First-principles data

NaGeH3 (germylsodium) (R3m)
functional: DFT-LDA
heat of formation: -0.13 eV per atom

HfVBr6 (P-31m)
functional: PET-OMat-S+D3(BJ) (machine-learned potential)
G_Hill: 7.08 GPa
isotropic Young's modulus in the Voigt–Reuss–Hill (VRH) scheme: 18.07 GPa
elastic stiffness coefficient c11: 22.24 GPa
elastic stiffness coefficient c12: 5.63 GPa
elastic stiffness coefficient c13: 4.43 GPa
elastic stiffness coefficient c33: 57.24 GPa

Ta2WRh (Fm-3m)
functional: r2SCAN meta-GGA
mass density: 16.50 g/cm³
mean nearest-neighbour distance: 2.768 angstrom
lattice parameter a: 6.392 angstrom
mean bond length between the Rh site and its 8 nearest neighbours: 2.768 angstrom

ordered Ge0.25Si0.75 (P-6m2), under biaxial strain of -2% in the (0001) plane
functional: r2SCAN meta-GGA
strain along the (0001) plane normal: 0.618 %